Crystal, Case, Theory, Remark, Result
GeO2 glass, "one H2 molecule, at one cell's bottleneck, in a ring of 9 Ge and 9 O atoms, centred 2.29 Å from the nearest atom of the undisturbed glass, closest contact H to O 2.42 Å, at the transition state", r²SCAN+rVV10, "a learned potential made the glass; the top is approximate, as no saddle converged", overall charge on the molecule by Bader partitioning 0.00 e; molecular bond length 0.741 angstrom; largest atomic displacement u_max (glass atoms only) 0.28 angstrom; E_strain (glass) 0.09 eV
Ti-doped antipolar orthorhombic Pbca HfO2 with 6.25% of the cation sites occupied by Ti, "coherent with the (001) plane of the polar phase at +2% biaxial strain, in its own most stable orientation, one SQS supercell (Hf30Ti2O64)", HSE06 on r²SCAN+rVV10 geometries, not checked against measurements, energy relative to the polar o-phase (Pca2_1) film -2.2 meV per formula unit
m-HfO2, "Al-on-Hf substitution adjacent to an Al-on-Hf substitution (Al(Hf)–Al(Hf)), spin state with total moment 1 μB for defect charge +1 and 0 μB for defect charge 0", DFT (r2SCAN), "the same atoms are lower as another defect; such barriers missed their lab check, and real ones can be far lower", classical barrier for electron capture at charge state +1 (configuration-coordinate diagram) 1.95 eV
O-site F dopant in low-density a-InGaZnO4 (4.75 g/cc), "oxygen site, original nearest neighbors: Ga 1.83 Å, Zn 2.00 Å, In 2.06 Å", DFT (r2SCAN), a learned potential made the glass; not checked against measurements; one site in one model, "Fermi level, counted upwards from the conduction band minimum, at which the ion takes two electrons and parts into a neutral O vacancy and a distant ion (charge +1) 0.34 eV"
"4H-SiC(0001), with one H on each top Si atom", "etch step (*C)3Si• + BCl3(g) → (*C)3SiCl + BCl2(g) (the dangling bond taking Cl from BCl3), 0.98 nm² cell", r²SCAN+rVV10, not checked against measurements; on the hexagonally stacked one of this polytype's two terraces, energy change on adsorption of the intact reactant (negative if bound) -0.30 eV; ΔE (separated reactants → separated products) 0.18 eV; reaction energy from separated reactants to adsorbed products -0.07 eV; desorption energy of the gas-phase product 0.25 eV
amorphous Ga-Zn-O with Ga:Zn = 2:1, "Zn atom (bonded to 4 O; 3.91 Å from the defect) at an O vacancy holding one H (charge +1; as H on metal; the missing O was bonded to 2 Ga and 1 Zn; nearest metals Ga at 2.1 Å, Zn at 2.4 Å, Ga at 2.5 Å, Ga at 2.6 Å and Zn at 3.2 Å)", HSE06 on r²SCAN geometries, such values missed their lab check; a learned potential made the glass, ⁶⁷Zn quadrupole coupling C_Q (eQV_zz/h) 23.8 MHz
"initially bare Ge(100), with buckled dimers (p(2×2)), after adsorbing 6.3 I per nm²", 1.28 nm² cell, r²SCAN+rVV10, this method missed its lab check on level shifts, "change in vacuum level on surface modification, aligned to the potential in the slab interior 0.63 eV"
As substituting for Si near the interface of SiO2 on Si3N4, "mixed N/O coordination (1 N, 3 O), 1.1 Å inside a-SiO2 from interface 2", hybrid DFT (HSE06), one site in one model; this method missed its lab check, U_eff (q = 0) 0.23 eV